| formula | system | functional | remark | result |
|---|---|---|---|---|
| H-Ge(110) surface with each top Ge atom singly terminated | etch step (*Ge)(*GeH)GeCl2 + HCl(g) → (*Ge)GeCl3 + *GeH2 (HCl breaking the Ge-Ge chain bond; once the site has reacted with 1 HCl), periodic slab with a lateral area of 1.36 nm² | RPBE//r²SCAN+rVV10 | r2SCAN+rVV10 missed its lab check on barriers; a higher saddle may lie on the way; other bonds change too; the saddle covers only a later part of the step; the saddle covers only part of the step | reverse barrier 0.75 eV |
| SiO2 (amorphous, free surface OH: 1.4 nm⁻²) | etch step (*O)2Si(OH)2 + H2O(g) → (*O)Si(OH)3 + *OH (H2O breaking the Si-O back bond, with a neighbouring group of the surface as the proton's relay; once the site has reacted with 1 H2O), Si site with initial Si-O bond lengths of 1.61, 1.63, 1.63 and 1.64 Å, cleavage of the 1.63 Å bond, 1.45 nm² surface cell | r²SCAN+rVV10 | this method missed its lab check on barriers; a higher saddle may lie on the way; one patch of a glass that a learned potential made; one site of one small amorphous model; other bonds change too; the saddle covers only a later part of the step; the saddle covers only part of the step; the surface is metastable, as it has a lower form | reverse barrier (from an intermediate) 1.18 eV |
| Si(100)-(2×1):Cl with one Cl on each dimer atom | etch step (*Si)2(*SiCl)SiCl + Cl(g) → (*Si)2SiCl2 + *SiCl• (Cl• breaking the Si-Si dimer bond; biaxially strained by -2%), lateral cell area of 1.14 nm² | HSE06-D3(BJ)//r²SCAN+rVV10 | this method missed its lab check on barriers; a barrierless path may exist; semilocal DFT tends to lower or remove radicals' barriers; the saddle may be that of another motion | reverse barrier 1.23 eV |